compound & space group & case & functional & remark & result \\
\hline
Gd0.25Y0.75VO3 & Pnma & random alloy & r2SCAN+U & - & mixing energy per atom (ΔE_mix) 0.6 meV/atom; enthalpic interaction parameter 0.015 eV per shared site; net magnetic spin moment μ_spin 0.05 Bohr magnetons per atom; density 6.00 g/cm³; volume expansion relative to Vegard's rule 0.0 % \\
CaV0.75Rh0.25O3 & #62 & random substitutional alloy & r2SCAN+U & - & mixing energy per atom (ΔE_mix) -18.8 meV/atom; enthalpic interaction parameter -0.502 eV per shared site; net magnetic spin moment μ_spin 0.10 Bohr magnetons per atom; density 4.65 g/cm³; volume expansion relative to Vegard's rule -0.2 % \\
Co2Mn0.5Ta0.5Al & Fm-3m & random alloy & r2SCAN meta-GGA & - & mixing energy per atom (ΔE_mix) -13.4 meV/atom; enthalpic interaction parameter -0.214 eV per shared site; net magnetic spin moment μ_spin 0.75 Bohr magnetons per atom; density 8.92 g/cm³; volume expansion relative to Vegard's rule 0.7 % \\
AgIn0.5As0.5Se2 & #166 & random substitutional alloy & r2SCAN meta-GGA & - & mixing energy per atom (ΔE_mix) -16.9 meV/atom; enthalpic interaction parameter -0.270 eV per shared site; density 6.61 g/cm³; volume expansion relative to Vegard's rule 3.1 % \\
RuSi0.5Al0.5 & #221 & random substitutional alloy & r2SCAN meta-GGA & - & mixing energy per atom (ΔE_mix) -80.2 meV/atom; enthalpic interaction parameter -0.642 eV per shared site; density 8.41 g/cm³; volume expansion relative to Vegard's rule -0.8 % \\
Hg0.867Ru0.133S & F-43m & random alloy & r2SCAN+rVV10 & - & mixing energy per atom (ΔE_mix) 70.6 meV/atom; enthalpic interaction parameter 1.222 eV per shared site; density 7.46 g/cm³; volume expansion relative to Vegard's rule 0.3 % \\
Mo0.75Ta0.25Se2 & #194 & random substitutional alloy & r2SCAN+rVV10 & - & mixing energy per atom (ΔE_mix) 6.4 meV/atom; enthalpic interaction parameter 0.102 eV per shared site; density 7.28 g/cm³; volume expansion relative to Vegard's rule -0.8 % \\
Fe0.25Zr0.75Pt3 & Pm-3m & random alloy & r2SCAN meta-GGA & - & mixing energy per atom (ΔE_mix) -3.5 meV/atom; enthalpic interaction parameter -0.074 eV per shared site; density 17.45 g/cm³; volume expansion relative to Vegard's rule 0.2 % \\
Hf2.5Ti2.5Si4 & #92 & random substitutional alloy & r2SCAN meta-GGA & - & mixing energy per atom (ΔE_mix) 22.8 meV/atom; enthalpic interaction parameter 0.164 eV per shared site; density 7.60 g/cm³; volume expansion relative to Vegard's rule 0.7 % \\
Sr0.25Ba0.75WO4 & #88 & random substitutional alloy & r2SCAN meta-GGA & - & mixing energy per atom (ΔE_mix) 5.0 meV/atom; enthalpic interaction parameter 0.161 eV per shared site; density 6.34 g/cm³; volume expansion relative to Vegard's rule 0.1 % \\
Ti2In0.5Al0.5N & P63/mmc & random alloy & r2SCAN meta-GGA & - & mixing energy per atom (ΔE_mix) 6.9 meV/atom; enthalpic interaction parameter 0.111 eV per shared site; density 5.48 g/cm³; volume expansion relative to Vegard's rule 0.1 % \\
Mo0.733Ta0.267B & #63 & random substitutional alloy & r2SCAN meta-GGA & - & mixing energy per atom (ΔE_mix) 0.6 meV/atom; enthalpic interaction parameter 0.007 eV per shared site; density 10.19 g/cm³; volume expansion relative to Vegard's rule 0.0 % \\
Ta3B0.5Ga1.5 & P4/mbm & random alloy & r2SCAN meta-GGA & - & mixing energy per atom (ΔE_mix) 64.4 meV/atom; enthalpic interaction parameter 0.858 eV per shared site; density 14 g/cm³; volume expansion relative to Vegard's rule 0.6 % \\
Y2Mo1.25Ti0.75O7 & #88 & random substitutional alloy & r2SCAN+U & - & mixing energy per atom (ΔE_mix) 5.8 meV/atom; enthalpic interaction parameter 0.136 eV per shared site; net magnetic spin moment μ_spin 0.23 Bohr magnetons per atom; density 5.54 g/cm³; volume expansion relative to Vegard's rule 0.1 % \\
Hg0.633Ti0.367Se & #1 & random substitutional alloy & r2SCAN+rVV10 & The cell didn't keep the structure that is given, since its atoms moved up to 3.6 Å from their sites and it was strained by 6%, so its values are those of a distorted form & mixing energy per atom (ΔE_mix) -111.9 meV/atom; enthalpic interaction parameter -0.964 eV per shared site; net magnetic spin moment μ_spin 0.07 Bohr magnetons per atom; density 7.06 g/cm³; volume expansion relative to Vegard's rule -4.4 % \\
GdAl0.5Ga0.5O3 & #62 & random substitutional alloy & r2SCAN meta-GGA & - & mixing energy per atom (ΔE_mix) 6.5 meV/atom; enthalpic interaction parameter 0.131 eV per shared site; net magnetic spin moment μ_spin 0.00 Bohr magnetons per atom; density 7.79 g/cm³; volume expansion relative to Vegard's rule 0.2 % \\
Ni0.25Mn0.75O & Fm-3m & random alloy & r2SCAN+U & - & mixing energy per atom (ΔE_mix) 9.1 meV/atom; enthalpic interaction parameter 0.097 eV per shared site; density 5.69 g/cm³; volume expansion relative to Vegard's rule 0.0 % \\
Pb0.257Sr0.743Te & Fm-3m & random alloy & r2SCAN+rVV10 & - & mixing energy per atom (ΔE_mix) 11.6 meV/atom; enthalpic interaction parameter 0.121 eV per shared site; density 5.61 g/cm³; volume expansion relative to Vegard's rule 0.4 % \\
Cu2Zn0.25Fe0.75SiS4 & #31 & random substitutional alloy & r2SCAN meta-GGA & - & mixing energy per atom (ΔE_mix) -0.1 meV/atom; enthalpic interaction parameter -0.004 eV per shared site; density 3.97 g/cm³; volume expansion relative to Vegard's rule 0.0 % \\
CaRu0.5Rh0.5O3 & #62 & random substitutional alloy & r2SCAN meta-GGA & - & mixing energy per atom (ΔE_mix) -24.5 meV/atom; enthalpic interaction parameter -0.490 eV per shared site; net magnetic spin moment μ_spin 0.30 Bohr magnetons per atom; density 5.57 g/cm³; volume expansion relative to Vegard's rule 0.3 % \\
Zr5Ge0.75Ir2.25 & #193 & random substitutional alloy & r2SCAN meta-GGA & - & mixing energy per atom (ΔE_mix) 45.2 meV/atom; enthalpic interaction parameter 0.643 eV per shared site; density 9.97 g/cm³; volume expansion relative to Vegard's rule 1.0 % \\
Sc5Si2.25Ga0.75 & #193 & random substitutional alloy & r2SCAN meta-GGA & - & mixing energy per atom (ΔE_mix) -3.2 meV/atom; enthalpic interaction parameter -0.046 eV per shared site; density 3.53 g/cm³; volume expansion relative to Vegard's rule 0.0 % \\
Co0.233Fe0.767Al & #221 & random substitutional alloy & r2SCAN meta-GGA & - & mixing energy per atom (ΔE_mix) 15.8 meV/atom; enthalpic interaction parameter 0.177 eV per shared site; density 5.73 g/cm³; volume expansion relative to Vegard's rule -1.7 % \\
CuAl0.875Ga0.125Se2 & I-42d & random alloy & r2SCAN meta-GGA & - & mixing energy per atom (ΔE_mix) 0.3 meV/atom; enthalpic interaction parameter 0.011 eV per shared site; density 4.87 g/cm³; volume expansion relative to Vegard's rule 0.0 % \\
YTi0.375Al0.625O3 & #62 & random substitutional alloy & r2SCAN+U & - & mixing energy per atom (ΔE_mix) 17.2 meV/atom; enthalpic interaction parameter 0.367 eV per shared site; net magnetic spin moment μ_spin 0.07 Bohr magnetons per atom; density 5.30 g/cm³; volume expansion relative to Vegard's rule 0.6 % \\
GdTi0.25Ga0.75O3 & Pnma & random alloy & r2SCAN+U & - & mixing energy per atom (ΔE_mix) 3.8 meV/atom; enthalpic interaction parameter 0.101 eV per shared site; net magnetic spin moment μ_spin 1.35 Bohr magnetons per atom; density 7.86 g/cm³; volume expansion relative to Vegard's rule 0.1 % \\
CuIn0.25Ga0.75Se2 & #122 & random substitutional alloy & r2SCAN meta-GGA & - & mixing energy per atom (ΔE_mix) 4.1 meV/atom; enthalpic interaction parameter 0.088 eV per shared site; density 5.58 g/cm³; volume expansion relative to Vegard's rule 0.0 % \\
Gd1.5Dy0.5O3 & Ia-3 & random alloy & r2SCAN meta-GGA & - & mixing energy per atom (ΔE_mix) 1.5 meV/atom; enthalpic interaction parameter 0.021 eV per shared site; net m_s (excl. Dy 4f) 0.00 Bohr magnetons per atom; density 7.81 g/cm³; volume expansion relative to Vegard's rule 0.0 % \\
BiSbMgO6 & P42/mnm & random alloy & r2SCAN meta-GGA & - & mixing energy per atom (ΔE_mix) 6.5 meV/atom; enthalpic interaction parameter 0.116 eV per shared site; density 6.96 g/cm³; volume expansion relative to Vegard's rule 0.0 % \\
PtSe0.743S1.257 & #164 & random substitutional alloy & r2SCAN+rVV10 & - & mixing energy per atom (ΔE_mix) 7.2 meV/atom; enthalpic interaction parameter 0.046 eV per shared site; density 8.24 g/cm³; volume expansion relative to Vegard's rule 0.9 % \\
Ca0.5Ba0.5F2 & #62 & random substitutional alloy & r2SCAN meta-GGA & The cell didn't keep the structure that is given, since its atoms lie 0.36 Å (rms) from their sites, so its values are those of a distorted form & mixing energy per atom (ΔE_mix) 39.0 meV/atom; enthalpic interaction parameter 0.469 eV per shared site; density 4.56 g/cm³; volume expansion relative to Vegard's rule 3.4 % \\
MgTe0.5Se0.5 & #186 & random substitutional alloy & r2SCAN+rVV10 & - & mixing energy per atom (ΔE_mix) 15.4 meV/atom; enthalpic interaction parameter 0.123 eV per shared site; density 3.59 g/cm³; volume expansion relative to Vegard's rule -0.3 % \\